Simulation summary

According to PBEsol on r2SCAN+rVV10 geometries, SrZrO3 (perovskite, 8 f.u. cell, 1 Ta in place of Zr, 1 N in place of O) (lowest arrangement found, stress-free, space group P1, pseudocubic axes a ≤ b ≤ c) (remark: not checked against measurements) has a mean Born dynamical charge of strontium in the a direction of 2.47 e, an average Z*_bb(Sr) of 2.51 e, an average c-axis Born charge of strontium of 2.52 e, a mean Born dynamical charge of zirconium in the a direction of 6.00 e, an average Z*_bb(Zr) of 5.99 e and an average c-axis Born charge of zirconium of 6.10 e.